At the HSE06 level, the Li-Sc pair (Liᵢ–Sc(Hf)) in monoclinic HfO₂ (P2₁/c, monoclinic) shows a complex binding energy for Sc(Hf)⁰ + Liᵢ⁺¹ → (Sc(Hf)–Liᵢ)⁺¹ (positive if bound) of 0.30 eV and a complex binding energy for Sc(Hf)⁻¹ + Liᵢ⁺¹ → (Sc(Hf)–Liᵢ)⁰ (positive if bound) of 0.54 eV.

According to HSE06, the vacancy-vacancy pair (V(Zr)–V(O)) in ordered Hf₀.₅Zr₀.₅O₂ (Pc, monoclinic) (long-range-ordered alloy) (remark: v_Zr can rearrange into a lower defect) has a complex binding energy for V(O)⁺² + V(Zr)⁻⁴ → (V(O)–V(Zr))⁻² (positive if bound) of 3.00 eV, a complex binding energy for V(O)⁺¹ + V(Zr)⁻⁴ → (V(O)–V(Zr))⁻³ (positive if bound) of 1.71 eV and a complex binding energy for V(O)⁰ + V(Zr)⁻⁴ → (V(O)–V(Zr))⁻⁴ (positive if bound) of 0.19 eV.

According to PBE0, the La-F pair (La(Zr)–F(O)) in monoclinic ZrO₂ (remark: the host may rearrange around F_O–La_Zr(+2); the host may rearrange around La_Zr(+1)) has a complex binding energy for F(O)⁺¹ + La(Zr)⁺¹ → (F(O)–La(Zr))⁺² (positive if bound) of 0.20 eV.

According to PBE0, the vacancy-F pair (V(O)–F(O)) in beta-Ga₂O₃ (C2/m, monoclinic) has a complex binding energy for F(O)⁺¹ + V(O)⁺² → (F(O)–V(O))⁺³ (positive if bound) of -0.70 eV and a complex binding energy for F(O)⁺¹ + V(O)⁰ → (F(O)–V(O))⁺¹ (positive if bound) of 0.33 eV.